Calculated properties

We ran DFT-LDA on palmierite-type Ba3Nb2O8 (compare: mixture) and found that its band gap calculated within the local density approximation is 4.56 eV.

When CePt4Al4 in I4/mmm (compare: elements) is calculated with DFT-LDA, the band gap calculated within the local density approximation is 0.00 eV.